Calculated properties

Calculations on TaCrAl [Amm2] with r²SCAN yield an elastic stiffness C11 of 360 GPa, an elastic stiffness C12 of 81.7 GPa, an elastic stiffness C13 of 91.8 GPa, an elastic stiffness C22 of 322 GPa, an elastic stiffness C23 of 97.7 GPa and an elastic stiffness C33 of 327 GPa. Calculations on LaY₄Te₅ [Immm] with r2SCAN+rVV10 (remark: metallic, and in good metals electrons carry most of the heat) yield a Pugh's ratio B/G of 2.57, a speed of longitudinal sound waves of 4.01 km/s, a S-wave velocity VS of 2.03 km/s, an average acoustic velocity of 2.28 km/s, a Debye temperature of 219 K and a glass limit of κ_lat of 0.47 W/mK. Calculations on GeIrSe [P2₁/c] with r2SCAN shifted to the HSE06 gap yield a real part of the refractive index for E ∥ c at 589 nm of 4.39, a refractive index along a* (λ = 589 nm) of 4.98 and a real part of the refractive index for E ∥ b at 589 nm of 5.10. Calculations on Hg₂VO₃(AsO₄) [Cm] with r²SCAN yield a mh* at 22° from [101] of 0.82 m_e, a hole eff. mass (b direction) of 1.2 m_e and a mh* along [101̄] of 9.6 m_e. With r²SCAN, we obtain for KBa₃TaO₆ [R3̄c] a valence-band hole effective mass within the ab plane of 7.0 m_e and a hole effective mass along [001] of 9.2 m_e. Calculations on Sr₃VSi₂O₈ [P3̄m1] with r2SCAN+U yield a net spin moment of 0.00 μB/atom. Calculations on C₃₀H₄₄P₂PtS₂ [P1̄] with r2SCAN+rVV10 yield a me* along a of 1.6 m_e. Calculations on CuMg14NiO16 [P4/mmm] with r2SCAN+U yield a net spin moment of 0.00 μB/atom. Calculations on NbFeGe [P-62m] with r²SCAN yield a mean atomic volume of 14.7 Å³/atom. With r²SCAN, we obtain for Ti₅MoC₆ [C2/m] a free-carrier plasma frequency of 4.39 eV, an rms band velocity at the Fermi level of 4.84 ×10⁵ m/s, a figure of merit ρ0λ of 13.1 ×10⁻¹⁶ Ω m², a minimum plasma energy ħω_p of 3.98 eV, a largest principal plasma frequency of 4.62 eV and a product of bulk resistivity and mean free path (ρ0λ) along the optimal axis of 12.0 ×10⁻¹⁶ Ω m². Calculations on Y₂Cu₇Al₁₂ [P3̄] with r²SCAN yield a 4d-projected local density of states at the Fermi level per eV per yttrium atom of 0.54, a 3d-projected local density of states at the Fermi level per eV per copper atom of 0.060 and a 3p-projected local density of states at the Fermi level per eV per aluminum atom of 0.26. Calculations on Au7GaAl2 [C2/c] with r²SCAN yield a ρλ product along the least favorable axis of 19.0 ×10⁻¹⁶ Ω m². Calculations on Mg₂MnVO₆ [P1] with r2SCAN+U yield a bulk modulus B of 153 GPa. With r²SCAN, we obtain for ZrTi₅Nb₂ [Fmm2] a mean Bader charge on zirconium atoms of 0.25 e, a mean Bader charge on titanium atoms of 0.44 e and a mean Bader charge on niobium atoms of -1.22 e. With r2SCAN+U, we obtain for Co₂Fe₃Cr(PO₄)₆ [R3] a net spin moment of 0.17 μB/atom. With r²SCAN, we obtain for W₂Mn₂Fe₂GaAl [P4̄m2] a calculated band gap Eg of 0.00 eV. Calculations on RbZn2P3O10 [C2/c] with r²SCAN yield a mean atomic volume of 15.4 Å³/atom. Calculations on CaLaBiTe [R3m] with r2SCAN+rVV10 yield a calculated band gap Eg of 0.52 eV. Calculations on Sr₁₁Al₄Sn₃ [Fm3̄m] with r²SCAN yield a calculated band gap Eg of 0.00 eV. With HSE06, we obtain for copper antimony disulfide [C2/c] a calculated band gap Eg of 1.91 eV. Experiment gives CuSbS2 (phase not stated) a band gap of 1.55 eV (300 K, indirect, optical absorption). With r2SCAN+rVV10, we obtain for FrPb₂F₅ [I4/mmm] a valence-band hole effective mass within the ab plane of 0.62 m_e. With r²SCAN, we obtain for FeSi [C2/m] an elastic stiffness C11 of 433 GPa, an elastic stiffness C12 of 114 GPa, an elastic stiffness C13 of 121 GPa, an elastic stiffness C22 of 211 GPa, an elastic stiffness C23 of 145 GPa and an elastic stiffness C33 of 309 GPa. Calculations on PdPtAl [Pnma] with r²SCAN yield an average volume of palladium atoms by Bader partitioning of 17.5 Å³, an average volume of platinum atoms by Bader partitioning of 20.5 Å³ and an average volume of aluminum atoms by Bader partitioning of 5.3 Å³. Calculations on Sr₂CaPuO₆ [P2₁/c] with r²SCAN yield a mean atomic volume of 15.0 Å³/atom.